Calculated properties

When (1,3-cyclohexadiene)(methylcyclopentadienyl)iridium adsorbed on Ir(111), with a quarter layer of O in fcc hollows (2×2) (coverage 0.98 per nm², intact) is calculated with rev-vdW-DF2, the shortest bond from adsorbate C to surface Ir is 2.15 Å.